Computed values

We ran HSE06 on r2SCAN geometries on an O atom (bonded to 4 In; to 3 In without the defect; 3.94 Å from the defect) at an O vacancy (charge 0; the missing O was bonded to 3 In and 1 Zn; nearest metals In at 1.7 Å, In at 1.9 Å, Zn at 2.2 Å, In at 2.7 Å and In at 3.5 Å) in amorphous In-Ga-Zn oxide (In:Ga:Zn = 5:1:3) (remark: such values missed their lab check; a learned potential made the glass) and found that its ¹⁷O quadrupole coupling constant (C_Q) is 3.40 MHz.
When a Co dopant on an Al site in 2H-aluminum nitride (charge state -1, 3 unpaired electrons, free-carrier scattering neglected, defect concentration 1 × 10²⁰ cm⁻³, directionally averaged) is calculated with r2SCAN + T-matrix and Boltzmann transport (remark: this method missed its lab check on dopants that give free carriers; the defect's scattering is probably a little low; leaves out scattering by the defect's spin or reorientation), the LTC at 300 K with the defect modelled solely by changes in interatomic force constants is 232 W m⁻¹ K⁻¹.
We ran HSE06 ΔSCF on r2SCAN+rVV10 geometries on an N atom (in C9H24HfN3; bonded to 2 C and Hf, and to Hf of the surface; one of 2 alike) of the adsorbed product of the step Hf(NEtMe)4 → Hf(NEtMe)3* + NEtMe* on clean (1̄11)-oriented monoclinic HfO₂ surface (adsorption density 0.76 nm⁻²) (remark: not checked against measurements; the product may have lower forms) and found that its nitrogen 1s core-level shift (CLS) from the N site with 2 C and one Hf as nearest neighbours in an isolated Hf(NEtMe)4 molecule is 0.56 eV.
We ran rev-vdW-DF2 on SiH₃SiH₂SiH₂ on Co/Si-terminated CoSi(100) (remark: an adsorbate has partly split; some starts fell apart, so it may be short-lived) and found that its Bader net charge Q_ads is 0.10 e, its Δφ on adsorption at 1.17 nm² per adsorbate is -0.20 eV and its maximum harmonic vibrational wavenumber of the adsorbate is 2132 1/cm.
We ran GGA-PBEsol on hexagonal La₁₀Si₈O₃ [P6/mmm] (r2SCAN-relaxed structure) and found that its average Fermi velocity is 2.79 ×10⁵ m/s.
We ran GGA-PBEsol on lanthanum- and germanium-doped Pca2_1 ZrO₂ with the two dopants on 6.25% and 3.12% of the cation sites respectively and 1.56% of the O sites vacant for charge compensation (zero stress, single Zr₂₉La₂GeO₆₃ SQS, homogeneous polarization switching via the tetragonal phase) (remark: not checked against measurements; probably an upper bound) and found that its transition-state energy for polarization switching, relative to the initial polar state is 24.2 meV per formula unit.
We ran transition-state theory on r2SCAN+rVV10 on one Xe atom in BPSG dielectric containing three boron and two phosphorus atoms per 14 silicon atoms (represented by Si₂₈B₆P₄O₇₅) (at the diffusion bottleneck of one supercell, ring containing 7 Si, 1 B, 3 P and 11 O, centred 2.22 Å from the nearest atom of the undistorted network, closest approach Xe···O 2.84 Å) (remark: not checked against measurements; the glass is a bond-switching model; uncertain by an order of magnitude or more; a real film may be far more permeable) and found that its log10 P at 25 °C for that cell (dilute-gas permeability P in mol/(m·s·Pa)) is -40.6, its log10 P at 200 °C for that cell (dilute-gas permeability P in mol/(m·s·Pa)) is -30.8, its log10 P at 400 °C for that cell (dilute-gas permeability P in mol/(m·s·Pa)) is -25.8 and its log10 P at 900 °C for that cell (dilute-gas permeability P in mol/(m·s·Pa)) is -20.7.
When the band of the O-H stretch of OH bonded to Si (the higher in wavenumber of 2 such; 2 modes per cell) at the reacting site after the step Hf-O-H* + HfCl4 → Hf-O-HfCl3* + HCl (earlier: HfCl4 binds at O-H and loses Cl as HCl, then H2O replaces the grafted group's Cl with OH, releasing HCl (three times)) on α-cristobalite SiO₂(101) slab bearing 4.9 single silanols (≡Si-OH) per square nanometer of surface (1.6 nm² surface cell) is calculated with rev-vdW-DF2 (remark: such values missed their lab check in r2SCAN+rVV10; the product may have lower forms), the harmonic band position averaged over modes with intensities as weights is 3653 1/cm.
When dissociative electron attachment to gas-phase InOBr yielding O⁻ and InBr is calculated with r2SCAN-D4//ωB97X-D3(BJ) (remark: not checked against measurements), the thermochemical threshold at 0 K is 0.93 eV.
When As on the Si site at the Si-terminated CoSi₂(111)/Si-terminated 3C-SiC(111) coincidence interface (solute coverage 1 atom per 1.10 nm², 9:13 coincidence cell, 13.9° rotation, SiC strained 1.5% and 1.5%) is calculated with RPBE (remark: the same calculation in r2SCAN missed its lab check; an idealized interface, with no sites tried inside the SiC), the change in Griffith work of interfacial separation per solute atom (Rice-Wang, negative if embrittling), solute on the CoSi₂ fracture surface is -0.80 eV.
We ran r2SCAN+rVV10//rev-vdW-DF2 on H atom transfer from adsorbed SiH₃N(CH₃)₂ to the Si-terminated C54-TiSi₂(111) surface, leaving SiH₂N(CH₃)₂* (remark: not checked against measurements) and found that its ΔE of reaction with adsorbates at infinite separation is -0.47 eV.
We ran DFT-LDA on wurtzite AlN with Be on 12.5% of the cation sites and Ti on 12.5% of the cation sites (stress-free, one quasi-random Al36Be6Ti6N48 cell, single domain) (remark: not checked against measurements) and found that its piezoelectric modulus e33 is 2.50 C/m², its piezoelectric modulus e31 is -0.68 C/m², its piezoelectric modulus e15 is -0.24 C/m² and its e31,f is -1.90 C/m².
We ran rev-vdW-DF2//r2SCAN+rVV10 on the reaction O-H* + Ru(cymene)(chd) → O-Ru(cymene)(chd·H)* (Ru(cymene)(chd) = (1,3-cyclohexadiene)(p-cymene)ruthenium) on Cu₂O(100) with 5.6 bridging OH/nm² (model of native copper oxide) (surface cell area 1.43 nm²) (remark: r2SCAN+rVV10 missed its lab check on barriers; a lower path may exist; crowded by its periodic images) and found that its activation energy from the adsorbed state is 1.33 eV.
When BH₂OC(CH₃)(CHC(CH₃)(O)) on Ru(101̄5) is calculated with RPBE//rev-vdW-DF2 (remark: the same calculation in rev-vdW-DF2 missed its lab check on binding energies), the free energy of adsorption with harmonic vibrational contributions at 200 °C and 10 Pa is 0.27 eV, the free energy of adsorption with harmonic vibrational contributions at 300 °C and 10 Pa is 0.58 eV and the free energy of adsorption with harmonic vibrational contributions at 400 °C and 10 Pa is 0.88 eV.
We ran RPBE at r2SCAN's lattice on an interstitial H atom complexed with an Al dopant on a Zr site in baddeleyite (zirconium oxide) (charge 0, C1 symmetry, local vibrational mode: the 2nd highest of 2, a bend or wag of H across its bond to O) and found that its harmonic mode frequency ω (72-site supercell, Brillouin zone sampled at one point) is 948 1/cm.
We ran r2SCAN ΔSCF on a Zn atom (with a share of the trapped electrons; neighbours O at 1.94, 2.01 and 2.03 Å; nearest metal In at 2.53 Å; 4.33 Å from the defect) at interstitial H (charge -1; as a hydroxyl; nearest metals Zn at 2.6 Å, In at 2.7 Å, In at 2.7 Å, Zn at 2.9 Å and In at 2.9 Å) in amorphous In-Ga-Zn oxide (In:Ga:Zn = 2:1:2) (remark: not checked against measurements; a learned potential made the glass; it may ionize in a larger cell; metals trap two of the electrons, and in HSE06 such forms are almost never as stable as charge +1; without the cell's charged background, about 0.2 eV higher per unit of positive charge) and found that its core-electron binding energy shift ΔCEBE of Zn 2p from the Zn mean in the defect-free film is -0.57 eV.
When interstitial As in rhombohedral YOF [R-3m] is calculated with HSE, the As–O nearest-neighbour bond length for charge +1 is 1.86 Å and the As–O nearest-neighbour bond length for charge -1 is 1.87 Å.
When interstitial O in amorphous In-Ga-Zn oxide (In:Ga:Zn = 4:1:1) is calculated with HSE06 (relaxed in HSE06) (remark: a learned potential made the glass; not checked against measurements, and a related check on crystals missed), the standard deviation of the ε(0/-2) transition level across defect sites is 0.25 eV, the standard deviation of the ε(0/-1) transition level across defect sites is 0.38 eV, the standard deviation of the ε(-1/-2) transition level across defect sites is 0.25 eV, the standard deviation across defect sites of the 0/-2 thermodynamic transition level measured from the valence band edge is 0.23 eV, the standard deviation across defect sites of the 0/-1 thermodynamic transition level measured from the valence band edge is 0.35 eV and the standard deviation across defect sites of the -1/-2 thermodynamic transition level measured from the valence band edge is 0.24 eV.
We ran r²SCAN on an In atom (bonded to 5 O; 2.83 Å from the defect) at interstitial H (charge -1; as H on metal; nearest metals In at 1.8 Å, In at 2.0 Å, In at 2.8 Å, In at 3.2 Å and In at 3.3 Å) in amorphous In2O3 (remark: not checked against measurements; a learned potential made the glass; usually not the lowest form at this charge; without the cell's charged background, about 0.2 eV higher per unit of positive charge; with the core hole its sign may differ) and found that its initial-state In 1s core-level binding energy shift relative to the In average in the defect-free film is 0.66 eV and its initial-state In 1s core-level binding energy shift relative to the same atom in the defect-free structure is 0.24 eV.
We ran optB88-vdW//rev-vdW-DF2 on CH3C(CH2)NH2 adsorbed on Ni-terminated δ-Ni2Si(100) (axes b < a < c) (remark: the same calculation in rev-vdW-DF2 missed its lab check on binding energies) and found that its free energy of adsorption with harmonic vibrational contributions at 200 °C and 10 Pa is -0.44 eV, its free energy of adsorption with harmonic vibrational contributions at 300 °C and 10 Pa is -0.16 eV and its free energy of adsorption with harmonic vibrational contributions at 400 °C and 10 Pa is 0.13 eV.
We ran harmonic transition-state theory on RPBE//rev-vdW-DF2 on the scission of chain-like *C6 into *CCCC and *C2 on the Al/Sc-terminated (111) facet of Al₃Sc (chain-C6: a chain of bare carbon atoms) and found that its log10 k_fwd (s⁻¹) at 200 °C is -2.9, its log10 k_fwd (s⁻¹) at 300 °C is -0.1 and its log10 k_fwd (s⁻¹) at 400 °C is 1.8.
We ran ωB97M-V/C-PCM//B3LYP-D4 with no outer waters on the formation of [TiF₃(OH)(H₂O)₂] and H₂O from [TiF₂(OH)₂(H₂O)₂] and HF in aqueous solution (remark: not checked against measurements, and ωB97M-V/SMD's mean absolute error on binding constants is 8.1 log units) and found that its base-10 logarithm of the equilibrium constant at 25 °C is 8.1.
We ran r2SCAN+rVV10 on SiMeCl3 adsorbed on Si(100)-(2×1), with one Cl on each dimer atom (adsorbed as the whole molecule, 0.85 per square nanometre) and found that its distortion energy of the surface on adsorption is 0.00 eV, its E_def(adsorbate) is 0.00 eV, its E_int between the deformed adsorbate and surface is -0.30 eV and its adsorption energy contribution from nonlocal vdW correlation is -0.21 eV.
When cleavage of iodine from surface-bound SiIN(CH₃)₂, with SiN(CH₃)₂ and I both staying adsorbed, on Mo₃Si(110) terminated by silicon is calculated with harmonic transition-state theory on r2SCAN+rVV10//rev-vdW-DF2 (remark: the same calculation in rev-vdW-DF2 missed its lab check on barriers), the log10 k_fwd (s⁻¹) at 200 °C is 11.2, the log10 k_fwd (s⁻¹) at 300 °C is 11.8, the log10 k_fwd (s⁻¹) at 400 °C is 12.2 and the log10 of the reverse rate coefficient in s⁻¹ per surface site at 300 °C, for unit coverages of the reacting species is 11.3.